DFT results

When the (010) surface of MnFe3Co in Imm2 (3.5 Å film) is calculated with PBEsol, the E_surf is 3.2 J/m^2. We ran HSE06 on Sc2Zn2O5 in R3m and found that its calculated largest E_g near the Fermi energy is 4.259 eV and its calculated E_gap (HOMO-LUMO) is 4.259 eV. When the neutral point defect V_Mo in Al₂CuMo in P4/mmm (32-atom supercell) is calculated with r2SCAN, the electronic density of states near the Fermi level (within about 0.4 eV) is 0.368 states/eV per atom, the electron spin polarization in an energy window around E_F is 24.03 % and the highest spin moment of any atom is 0.582 Bohr magnetons. We ran LDA on a (001) film of Bi₂Pd₄Sr (roughly 11 angstroms thick, using the ordered phase's crystallographic axes, outermost bismuth atoms replaced by arsenic) and found that its work function is 3.9 eV. When the neutral point defect V_As (next to 2 Al and 2 In) in Al₂Ga₂In₃As₇ in I4̄m2 (28 atoms per supercell, pure elements as reference) is calculated with vdW-DF-cx (remark: doubtful: it includes the strain energy of another functional's geometry), the defect formation enthalpy ΔH_f is 2.6 eV. We ran LDA on Ca2Au4Zn3Sn in P-4m2 and found that its electronic density of states near the Fermi level (within about 0.4 eV) is 0.381 states/eV per atom. We ran r2SCAN on AlAuV₄C₂ in P6̄m2 and found that its a is 2.916 Å and its lattice parameter c is 13.16 Å. We ran optB88-vdW on the point defect Sb_W (site 3 of 3) in W₃TaS₄Se₄ in Pm (1/6 substitution) (remark: doubtful: it includes the strain energy of another functional's geometry) and found that its energy of substitution is 4.9 eV. We ran HSE06 on the point defect Ta_Mo in MoNbTi in P3m1 (1/9 substitution) (remark: doubtful: it includes the strain energy of another functional's geometry) and found that its energy of substitution is 0.3 eV. We ran PBEsol on SnCu₄Ni₂Sb₇ in Pm and found that its crystallographic density D_x is 8.036 g cm⁻³, its mean distance to the closest neighbouring atom is 2.591 Å, its a is 7.273 Å, its lattice parameter b is 4.195 Å, its lattice parameter c is 9.422 Å and its conventional-cell β is 105.2 deg. We ran r2SCAN on AlNbZrC in P6₃mc and found that its a is 3.193 Å and its lattice parameter c is 14.33 Å. When an Al₃Ag₈(100) slab in C2/m (d_slab = 8.8 Å) is calculated with r²SCAN+D3(BJ)-ATM+SOC (remark: doubtful: it includes the strain energy of another functional's geometry), the E_surf is 1.4 J/m^2.